* atomic Zn adsorbed on Ru(0001) precovered with 15.7 Zn per nm², 1.02 nm² cell: rev-vdW-DF2 (remark: this method missed its lab check on clean surfaces) adsorption energy (negative if bound) -0.55 eV, change in adsorption energy from the clean surface (positive if weaker) 1.09 eV
* (Zn, Mo)-codoped w-GaN with Zn on 37.5% and Mo on 12.5% of cation sites, zero stress, one Ga$_{24}$Zn$_{18}$Mo$_{6}$N$_{48}$ SQS supercell, coherent switching path through the planar layered-hexagonal structure: r²SCAN+rVV10 (remark: not checked against measurements; a structure wasn't relaxed in its final electronic state; a structure has almost no gap, so the k-mesh may be too coarse; the saddle didn't fully converge; an electronic state is unsure) switching barrier 216.4 meV per formula unit
* amorphous InGaZnO_x (In/Ga/Zn molar ratio 1/4/1), O atom (bonded to 1 In and 2 Ga; 3.38 Å from the defect) at an O vacancy (charge 0; the missing O was bonded to 2 Ga and 1 Zn; nearest metals Ga at 1.6 Å, Zn at 1.7 Å, Ga at 2.2 Å, Ga at 2.6 Å and In at 3.3 Å): HSE06 on r²SCAN geometries (remark: such values missed their lab check; a learned potential made the glass) quadrupole coupling C_Q of ¹⁷O 5.20 MHz
* ($\bar{1}$11)-oriented monoclinic HfO$_{2}$ with a hydroxylated surface holding 2.3 terminal OH, 2.3 bridged OH and 2.3 H$_{2}$O per square nanometre, N atom (in C6H18N3Sn; bonded to 2 C and Sn) of the adsorbed product of the step O-H* + Sn(NMe2)4 → O-Sn(NMe2)3* + HNMe2, 0.76 nm⁻² coverage: r²SCAN on r²SCAN+rVV10 geometries (remark: the product may have lower forms) Bader charge of N (ground state) -1.27 e, Bader charge of N (with the core hole, counting its charge) -1.19 e, adsorbate's gain of Bader electrons with the core hole (which overstates the charge transfer) 0.18
* (0001)-oriented β-Si$_{3}$N$_{4}$ capped with F and NH at respective areal densities of 6.0 and 6.0 per nm², etch step (*N)SiF3 + H2O(g) → *NH + SiF3(OH)(g) (H2O breaking the last Si-N back bond; once the site has reacted with 2 HF), cell area 1.50 nm²: r²SCAN+rVV10 (remark: not checked against measurements) adsorption energy before reaction (negative if bound) -0.49 eV, reaction energy (from the separated reactants to the separated products) -0.42 eV, reaction energy (from the separated reactants to the adsorbed products, before desorption) -0.74 eV, desorption energy of the gaseous product 0.32 eV
* symmetrically dimerized bare diamond(100)(2×1) surface, C atom (bonded to H, N and C) of intact adsorbed pyridine, 0.99 nm⁻² coverage: HSE06 ΔSCF on r²SCAN+rVV10 geometries core-level C 1s binding energy (from the vacuum level of the adsorbate-free surface, calibrated to one measured line) 291.12 eV, core-level C 1s binding-energy shift (relative to the substrate's own line) 0.12 eV
* diamond cubic Si, Au$_{Si}$-Sb$_{Si}$, lowest formation energy configuration for each q: DD-r²SCAN (remark: the spin is unsure) relaxation volume (charge 0) 14.2 Å³, slope of the formation energy with tensile biaxial strain in the (001) plane (charge 0, minimum over orientations) -234 meV/%, slope of the formation energy with tensile biaxial strain in the (001) plane (charge 0, maximum over orientations) -49 meV/%, slope of the formation energy with tensile strain under uniaxial stress along [110] (charge 0, minimum over orientations) -129 meV/%, slope of the formation energy with tensile strain under uniaxial stress along [110] (charge 0, maximum over orientations) 18 meV/%
* single Na adatom on the W(110) surface: PBEsol (remark: the same calculation in r2SCAN+rVV10 missed its lab check on barriers) hopping diffusion barrier in the easiest direction 0.049 eV
* InAlP2 (P-4m2) with O on 3.12% of the P sites (6.8×10²⁰ cm⁻³), ordered alloy, periodic array of neutral dopants, at the undoped r2SCAN lattice, no spin-orbit coupling: TASK on r²SCAN geometries (remark: not checked against measurements) shift on doping of the lowest level into which the conduction band edge splits (minority spin) 0.051 eV, spectral weight of the lowest level into which the conduction band edge splits (minority spin) 49 %, shift on doping of the second-lowest level into which the conduction band edge splits (minority spin) 0.163 eV, spectral weight of the second-lowest level into which the conduction band edge splits (minority spin) 38 %
* Ge(100) 2×1 with both atoms of every dimer bearing one Cl, and F in place of 0.8 Cl per nm², reaction Cl(surface) + HF(g) → F(surface) + HCl(g), 1.28 nm² supercell: HSE06//r²SCAN+rVV10 (remark: r2SCAN+rVV10 missed its lab check on metals) mean reaction energy (from zero up to this coverage) 0.33 eV
* wurtzite AlN, Ge$_{Al}$-Si$_{Al}$, charge -2, atom: Ge with 3 N at 2.10 to 2.51 Å and 2 Al at 2.68 Å, part of the defect: r2SCAN Bader charge of Ge (ground state) -0.12 e
* regular Si-O bond near the interface of HfO2/nitrided SiO2 on Si(001), 1.4 Å into the amorphous SiO2 from interface 2, the first interface of SiO2 with HfO2, total charge 0, reaction: Si-O + H2 → Si-H + H-O: RPBE (remark: one path at one site in one model; an end point may not be fully relaxed; not checked against measurements) reverse barrier 0.58 eV
* HfZrO4 (Pc), C on O's site next to Sc on Hf's site, polar orthorhombic phase, Hf and Zr in alternate (001) planes, charge 0, spin 1/2, on the O site with 2 Hf and 1 Zr at a mean 2.11 Å, about C1 symmetry, nucleus: Sc with 6 O at 2.03 to 2.28 Å and 1 C at 2.26 Å, part of the defect, 2.26 Å from the atom with the most spin: r²SCAN on HSE06 geometries (remark: this charge is never the stable one) net spin on the atom (in its Voronoi cell) 0.007 electrons
* α-SiO$_{2}$(0001) (quartz) bearing 9.7 geminal Si-OH groups per nm², ordered monolayer of the aminosilane C10H12F5NSi (O-H* + R-SiMe2(NMe2) → O-SiMe2R* + HNMe2, R = pentafluorophenyl): optB88-vdW on rev-vdW-DF2 geometries (remark: not checked against measurements; a small difference, which magnifies errors) reaction energy per added molecule (on going from 1.95 to 2.44 per nm², negative if favourable) 0.0 eV
* β2 phase of the otherwise clean InAs(001)-(2×4) surface, reaction AsH2C(CH3)3(g) + Cl* → AsHC(CH3)3* + HCl(g) (exchange with a surface group; the molecule's H atom bonds to the surface group's Cl atom, and the rest of the molecule stays on the surface) at a surface In atom at the trench's edge, H adsorbed on a neighbouring As atom, 2.96 nm² slab cell: transition-state theory on r²SCAN+rVV10 (remark: not checked against measurements; a lower path may exist; the products lie above the transition state; the saddle may be that of another motion) log10 of the rate constant of crossing the barrier in s⁻¹ (from the adsorbed state, 400 °C) 3.6, log10 of the rate constant of crossing the barrier in s⁻¹ (from the adsorbed state, 550 °C) 5.5, log10 of the rate constant of crossing the barrier in s⁻¹ (from the adsorbed state, 700 °C) 6.7
* amorphous Ga-Zn-O with Ga:Zn = 1:5, Zn atom (bonded to 4 O at 1.94 to 2.02 Å) (the lower in coupling of 2 such), defect-free, melt-quenched sample 6: r2SCAN (remark: such values missed their lab check; a learned potential made the glass) quadrupole coupling C_Q of ⁶⁷Zn 10.4 MHz, field-gradient asymmetry η 0.57